First-principles data

crystal; space group; system; functional; remark; result; experimental value
Ca2MgSe3; Immm; -; r²SCAN; -; "directionally averaged hole effective mass (harmonic mean) 0.465 m_0; median optical excitation energy 6.261 eV"; -
SnBr2I2; C2/c; at 4.5 GPa; HSE06+D3(BJ); without LO-TO splitting; ω_max(Γ) 280 1/cm; -
NaLi2Zr3Rh3Sn3; Imm2; -; SG4; doubtful; directionally averaged hole effective mass (harmonic mean) 0.962 m_0; -
Hf2Si2TeSe; P4mm; -; PET-MAD-S 1.6 (machine-learned potential); -; bulk modulus 54 GPa; -
Cu2ZnHfS4; I-42m; +0.8% biaxial strain in the (001) plane; r²SCAN; -; static dielectric constant 10.1; -
strontium indate; Pnma; +0.8% biaxial strain in the (001) plane; GGA-PBEsol; without LO-TO splitting; ω_max(Γ) 587 1/cm; -
Mg2PtPd; P4/mmm; -; MS1; -; "mean density of states in a window of roughly ±0.2 eV centred on E_F 0.204 states/eV per atom; average band velocity magnitude at E_F 11.65 10⁵ m/s"; -
Sn4GeSi3; Cm; -; GGA-PBEsol; -; formation energy from the elements 0.12 eV per atom; -
CaLa2ZrO6; R3; -; EV93; doubtful; electron band mass 6.36 m_0; -
MgZnAl; P-62m; -; WC; -; mean density of states in a window of roughly ±0.2 eV centred on E_F 0.342 states/eV per atom; -
ordered GeS1.5Se0.5; Pm; -; rVV10; -; "Hill-averaged shear modulus G_H 20.12 GPa; Hill-averaged Young's modulus 51.58 GPa; VRH Poisson's ratio 0.282"; -
InAl2P3; Imm2; at 3 GPa; PET-OMAD-S (machine-learned potential); -; "lattice thermal conductivity (κ_xx + κ_yy + κ_zz)/3 at 300 K 26.26 W/mK; Tr(κ_L)/3 at 300 K with zero isotopic mass variance 26.30 W/mK"; -
ordered Hf0.25Ti0.75Sn2; P422; -; GGA-PBEsol; -; "mean density of states in a window of roughly ±0.4 eV centred on E_F 0.779 states/eV per atom; Hill-averaged shear modulus G_H 28.71 GPa; Hill-averaged Young's modulus 75.24 GPa; highest Γ-point phonon frequency of the simulation cell 272.3 1/cm; VRH Poisson's ratio 0.310; v_L (polycrystal) 3.632 km/s"; -
Sn3SiCGe3; Amm2; -; GGA-PBEsol; -; "v_L (polycrystal) 4.275 km/s; polycrystalline transverse sound velocity 2.239 km/s; Debye characteristic temperature from elastic data 260.3 K"; -
famatinite Cu3SbS4; I-42m; +0.8% biaxial strain in the (100) plane; HSE; doubtful; computed band gap 0.78 eV; unstrained Cu3SbS4 (famatinite, I-42m): band gap 0.74 eV (298 K)
GeSi6C; P3m1; +1.5% biaxial strain in the (0001) plane; r²SCAN; -; perpendicular strain ε_⊥ along the (0001) normal -0.463 %; -